Calculated properties

Sn2Ni2Cu3Ag (Amm2), under 12 GPa pressure by DFT (PBE) → calculated electronic band gap 0.0 eV
AlFe3H (Pm-3m), uniaxially strained by -2.4% along [110] by MACE-MPA-0 (machine-learned potential) → V/N 10 Å³ per atom
GeH2 (P43212) by rev-vdW-DF2 → V/N 13 Å³ per atom
SiO2 (C2), ε_biax = +1% in the (001) plane by non-SCC DFTB (tight binding) → strain energy per atom 1.266 meV per atom, mean biaxial stress (tension positive) 1.239 GPa
Ti4CN3 (Pmmm), ε_biax = +3% in the (001) plane by GFN1-xTB (tight binding) → V/N 10 Å³ per atom
Li4PdCdAl2 (R3m) by PET-OMAD-S (machine-learned potential) → frequency of the lowest Γ-point optical mode (negative values denote imaginary frequencies) 77.80 cm^-1
AlGaPSb (R3m) by PET-MAD-S 1.6+D3(BJ) (machine-learned potential) → heat of formation -0.4 eV per atom
Sn5Au2 (I4/mmm), under 8 GPa pressure by DFT (PBE) → electronic density of states near the Fermi level (within about 0.2 eV) 0.480 states/eV per atom
wurtzite CdSe (P63mc), +3% uniaxial deformation along [11-20], cell otherwise fixed by DFT (PBE) → strain energy per atom 5.361 meV per atom, longitudinal stress in uniaxial tension (+) or compression (−) 1.858 GPa
In2CdSe2Te2 (C2) by DFT (PBE) → frequency of the lowest Γ-point optical mode (negative values denote imaginary frequencies) 47.47 cm^-1
perovskite InLaO3, uniaxially strained by +1.5% along [010] by DFT (PBE) → directional harmonic mean hole mass ⟨1/mh*⟩⁻¹ 1.096 m_e, strain energy per atom 1.020 meV per atom, longitudinal stress in uniaxial tension (+) or compression (−) 1.618 GPa
NiAg2GeO4 (Pmm2) by PET-OMat-S (machine-learned potential) (remark: doubtful: it relaxed to a cell whose proportions differ from the given one's by over 8%) → frequency of the lowest Γ-point optical mode (negative values denote imaginary frequencies) 38.41 cm^-1
CdAlS2Cl (P2/m), at 1.5 GPa by DFT (LDA) → directional harmonic mean hole mass ⟨1/mh*⟩⁻¹ 0.810 m_e
cubic TiBaO3, uniaxially strained by +4.5% along [001] by hybrid DFT (HSE06) → calculated lowest direct band-gap energy E_dir 3.215 eV [experiment: unstrained TiBaO3 (Pm-3m): band gap 3.41 eV (thermal gap from high-temperature equilibrium conductivity (above 600 C), conductivity minimum vs PO2)]
ZrHfC2 (R-3m), under +3% shear between [1-100] and [0001] by optB88-vdW → electronic density of states near the Fermi level (within about 0.2 eV) 0.143 states/eV per atom, strain energy per atom 6.685 meV per atom, shearing stress 5.570 GPa
wurtzite AlSb (P63mc), +1% biaxial strain in the (11-20) plane by DFT (PBEsol) (remark: doubtful) → average electronic part of the relative permittivity 11.83 [experiment: unstrained AlSb (cubic, F-43m): electronic permittivity 9.88]